Simulation summary

vdW-DF2 predicts that SiH3(NMe2) adsorbed on bare TiN(100) (coverage 0.86 per nm², intact) has a shortest bond from adsorbate Si to surface N of 1.78 angstrom.
RPBE gives SiH2 adsorbed on bare cubic TaN(100), distorted (coverage 0.65 per nm², intact) (remark: the thin slab distorts; the surface is metastable, as it has a lower form; a bond of the surface opens) a shortest bond from adsorbate Si to surface N of 1.70 angstrom.